cubic HoIr3B in Pm-3m
functional: DFT (PBEsol)
shear modulus: 120.9 GPa
Young's modulus: 312 GPa

monoclinic GaNbTe3 in C2
functional: r²SCAN+rVV10
density: 6.17 g/cm³
energy above competing phases: 25 meV/atom
cohesive energy: 3.94 eV/atom
states at Fermi level: 0.09 per eV per atom